crystal; system; method; remark; result
low-cristobalite SiO2(101) carrying 4.9 single (Q³) SiOH groups per 100 Å²; "reaction O-Ga(NMe2)2* + NH3 → O-Ga(NH2)(NMe2)* + HNMe2 (co-reactant's ligand exchange; following O-H* + Ga(NMe2)3 → O-Ga(NMe2)2* + HNMe2; the grafted Ga is bonded to one O and one OH of the surface), 1.63 nm² supercell"; r2SCAN+rVV10; "this method missed its lab check on barriers; a barrierless path may exist; a higher saddle may lie on the way; the path ends above the lowest product, and the step's own rise may be far lower; the saddle covers only a later part of the step"; maximum rise in energy from any state to a later one on the full reaction and desorption profile 1.51 eV
fluorinated m-ZrO2(-111) with 18.0 F/nm²; ligand transfer F* + SOCl2 → Cl* + SOFCl, which hands Cl to a top Zr atom (originally bonded to 5 F and 3 O), 1.33 nm² surface cell; RPBE//r2SCAN+rVV10; "r2SCAN+rVV10 missed its lab check on barriers; a lower path may exist; other bonds change too; the barrier may be largely the molecule's release from another site; the ligand ends on another atom; the saddle covers only part of the step; the saddle may be that of another motion; the starting site has a lower form; the surface is metastable, as it has a lower form"; effective activation energy Ea,eff (largest uphill climb from any state to a later one, desorption included) 1.28 eV